Within hybrid DFT (HSE06), a (11-20)-oriented surface of trigonal FeSrO6I (space group P312, no. 149) (7.8 Å slab) (remark: not the ground state; doubtful: two programs disagree under PBEsol) is found to have a maximum local spin moment of 3.015 μB.
A neutral vacant F site in trigonal BiHgCsF6 (space group P312, no. 149) (27-atom host supercell) was studied in DFT (LDA) (remark: doubtful: differences from other cells or methods may come from unequal k-meshes, smearings or other settings), where its maximum local spin moment equals 0.534 μB.
Within OFR2, La substituting for Ba (6-fold site) in Ba4HfO6 (space group R-3c) (1 in 16) is found to have a maximum local spin moment of 0.048 μB.
A (101)-oriented surface of tetragonal FePdOTe (space group P4/nmm, no. 129) (3.5 Å slab) was studied in HISS (remark: doubtful: the cells may differ in a second way, such as a distortion that only some of them made, so their differences needn't come from the stated change), where its maximum local spin moment equals 3.239 μB.
Within r2SCAN+D3(BJ)-ATM, monoclinic IrK2O4 (space group C2/m, no. 12) (remark: doubtful: differences from other cells or methods may come from unequal k-meshes, smearings or other settings) is found to have a maximum local spin moment of 0.408 μB.
A (11-20)-oriented surface of rhombohedral VMgN2 (space group R-3m, no. 166) (8.7 Å slab) was studied in hybrid DFT (HSE06), where its maximum local spin moment equals 1.055 μB.
Within DFT (PBEsol), monoclinic MnVCa2O7 (space group Cm, no. 8) is found to have a maximum local spin moment of 1.391 μB.
Within r2SCAN+rVV10, MnIn2GeO6 (space group R3) is found to have a maximum local spin moment of 4.280 μB.